Computed values

Calculations on Cd3As2O8 (space group P-1) with DFT-r2SCAN yield a minimum optical phonon frequency ω_min at the Γ point (imaginary modes negative) of -36.34 cm^-1.
With DFT-PBEsol, we obtain for Sn5S2Te3 (space group Cm) (-1% biaxial strain in the (001) plane) a minimum optical phonon frequency ω_min at the Γ point (imaginary modes negative) of 32.25 cm^-1.
Calculations on rubidium monosilicide (space group P-62m) with DFT-PBEsol yield a minimum optical phonon frequency ω_min at the Γ point (imaginary modes negative) of 11.62 cm^-1.
With DFT-r2SCAN, we obtain for WCr2 (space group Fd-3m) a minimum optical phonon frequency ω_min at the Γ point (imaginary modes negative) of 97.37 cm^-1.